DFT results

At the r2SCAN-D4/SMD//B3LYP-D4 with 12 explicit outer waters level, the reaction [Ce(C4H4O6)(H2O)6]⁺ + H2O = [Ce(C4H4O6)(OH)(H2O)6] + H⁺ in water (ligand, in any protonation state: L-tartrate) (remark: the same calculation in ωB97M-V/SMD missed its lab check; the method's mean absolute error on like measurements is 2.6 log units; Ce's f orbital was held fixed, which can move it by several kJ/mol) shows a −log₁₀ K_a (T = 25 °C) of 4.1.
At the DFT (r2SCAN) level, gallium oxide (Ga2O3) (space group R-3c, #167) (corundum-type structure, in shear on (0001) along [-1100], other stresses relaxed) shows a linear-elastic shear modulus of 86 GPa.
According to r2SCAN on r2SCAN+rVV10 geometries, the reaction La-O + H2 → La-H + H-O of one molecule with one La-O bond in non-crystalline LaAlO3 (at one 2.79 Å bond picked for a low transition state, with the attacked La bonded to 6 O, and the leaving O to 4 La at angles of 87°, 127° and 130° to the bond) (remark: not checked against measurements; a learned potential made the glass; the search is unsure in glasses with a metal) has an initial-state energy (molecule next to the bond) referenced to the free gas and the bare glass of 0.10 eV.
According to ωB97M-V/SMD//B3LYP-D4, the reaction in water in which H2O2, acting with HF, oxidizes the Si–Ge bond of Si(GeH3)2(OH)-GeH3 (a molecular model of SiGe) (3 further explicit waters, etchant at 1 mol/L, its parts already together, multistep oxidation) (remark: this method missed its lab check) has a ΔG(separated reactants → reactant complex) at 25 °C of 20.5 kJ/mol, a ΔG(separated reactants → TS1) for Si-O formation with 2 H transfers at 25 °C of 81.4 kJ/mol, a ΔG(INT) vs. separated reactants (adduct, 25 °C) of 38.7 kJ/mol and a Gibbs energy ΔG of the post-reactive complex relative to the reactants at infinite separation (25 °C) of -434.1 kJ/mol.
According to rev-vdW-DF2, an ordered monolayer of the phosphonic acid C8H19O3P (R-PO(OH)2 → RPO3* + H2, R = octyl) on clean RuAl(110) (remark: not checked against measurements; r2SCAN+rVV10's magnetism here may be an artefact; a small difference, which magnifies errors; at one density or more, the molecules pull a cation off the surface, and may etch it) has a grafting energy per additional molecule between grafting densities of 3.19 and 3.99 nm⁻² (negative = favourable) of 0.5 eV.
According to DFT (r2SCAN), an O atom (bonded to 1 In, 1 Ga and 1 Zn; 3.67 Å from the defect) at interstitial H (charge -1; as H on metal; nearest metals In at 1.7 Å, Ga at 2.5 Å, Ga at 3.1 Å, Ga at 3.1 Å and In at 3.2 Å) in a-In–Ga–Zn–O with cation ratio In:Ga:Zn = 1:2:1 (remark: such values missed their lab check; a learned potential made the glass; usually not the lowest form at this charge) has a ¹⁷O quadrupolar coupling constant C_Q of -4.76 MHz and a η (EFG) of 0.78.
At the r2SCAN+rVV10 level, a free-standing (111) film of 6 cation layers cut from polar orthorhombic (Pca21) HfO2 (polar axis c, 1×2 cell, with 2 × (OH⁻ added on the positive face and H⁺ added on the negative face), doped with 2 Al for Hf and 1 O vacancy per 90 Å² cell, dopants in the middle layers) (remark: not checked against measurements; sensitive to the arrangement of H; its sign can depend on which middle layer the dopants took) shows an E_vac offset change vs. undoped film (P+ face minus P− face) of 0.08 eV.
According to PBEsol ΔSCF on r2SCAN geometries, the Be_Al–Te_As center in zincblende aluminum arsenide (space group F-43m, #216) (charge 0, atom: Te with 1 Be at 2.54 Å and 3 Al at 2.67 Å, part of the defect) (remark: such values missed their lab check, which had only other elements; one k-point can split like atoms by about 0.3 eV) has a Te 3d BE shift referenced to the tellurium-on-arsenic defect with charge +1 of -0.45 eV.